crystal, case, theory, remark, C_Q(¹⁷O) [MHz], ηQ
a-InGaZnO4 cooled at a rate of 270 × 10¹² K/s, "O atom (bonded to 1 In, 1 Ga and 1 Zn; 3.34 Å from the defect) at an O vacancy (charge 0; the missing O was bonded to 2 In and 1 Ga; nearest metals Ga at 1.7 Å, In at 2.0 Å, In at 2.5 Å, Zn at 2.9 Å and In at 3.0 Å)", r2SCAN, such values missed their lab check; a learned potential made the glass, 4.29, 0.66